Simulation summary

At the r2SCAN level, BaCaPd10 (Pmmm) shows a field gradient Vzz (Ba) of 5.79 ×10²¹ V/m², a field gradient's asymmetry (Ba) of 0.12, a quadrupole coupling size (Ba) of 33.1 MHz, a highest NQR line (Ba) of 16.6 MHz, a field gradient Vzz (Ca) of 2.70 ×10²¹ V/m² and a field gradient's asymmetry (Ca) of 0.08.